DFT results

Compound	Space group	System	Theory	Remark	E_surf [J/m2]
IrNiGaBi(100) slab	#31	3.9 Å film	DFT-PBEsol	-	0.9
MoPt2-type VPt2(001) slab	#71	8.4 Å film	rev-vdW-DF2	-	2.6
RbTlTe(010) slab	#62	7.7 Å film	PET-OMat-S (machine-learned potential)	-	0.1
HfTiO4	C2/m	(100) surface, 10.0 Å film	DFT-PBE	doubtful: it includes the strain energy of another functional's geometry	1.1
TiCoSi(100) slab	#62	9.2 Å film	DFT-r2SCAN	doubtful: it includes the strain energy of another functional's geometry	2.8
Li4NH(001) slab	#88	12.3 Å film	PBE+D4	-	0.9
GeSi2C2Sn(11-20) slab	#156	7.0 Å film	DFT-PBE	doubtful: it includes the strain energy of another functional's geometry	0.9
InGaBAs3	P3m1	(11-20) surface, 5.9 Å film	DFT-PBE	-	0.3
WMoC2	P-6m2	(11-20) surface, 5.8 Å film	DFT-PBEsol	-	4.0
Al2BAs3(11-20) slab	#156	7.7 Å film	DFT-PBEsol	doubtful: it includes the strain energy of another functional's geometry	0.6
MgCd3SSe3	R3m	(11-20) surface, 10.6 Å film	DFT-PBEsol	-	0.4
zinc-blende ZnS	F-43m	(110) surface, 15.1 Å film	Stillinger-Weber (force field)	-	1.2
InBP2	R3m	(11-20) surface, 5.4 Å film	DFT-PBEsol	-	0.2
beta-BaZn2As2(101) slab	-	11.7 Å film	r2SCAN+D3(BJ)	doubtful: it includes the strain energy of another functional's geometry	0.8
TiSnS4(110) slab	#74	10.0 Å film	PET-OMat-S+D3(BJ) (machine-learned potential)	-	0.5
Y2Re2AlSb(010) slab	#38	8.4 Å film	PET-OMat-S (machine-learned potential)	-	1.6
Mo2Ni3P(10-10) slab	#194	4.1 Å film	DFT-PBEsol	-	2.8
MgZnO2(11-20) slab	#156	9.8 Å film	DFT-PBE	doubtful: it includes the strain energy of another functional's geometry	1.1
In2AlP2As(100) slab	#44	6.2 Å film	DFT-PBE	-	0.7
SnGe2SeTe2(11-20) slab	#156	8.4 Å film	PET-OMAD-S (machine-learned potential)	-	0.3
HfPtSi2(010) slab	#26	13.6 Å film	DFT-PBEsol	-	2.7
In4GaAlN6	Cm	(010) surface, 15.3 Å film	DFT-PBEsol	-	1.6
alpha-MoSi2(110) slab	#139	11.3 Å film	DFT-r2SCAN	-	2.3
Cd2SeTe	P3m1	(11-20) surface, 4.4 Å film	PET-OMAD-S (machine-learned potential)	-	0.2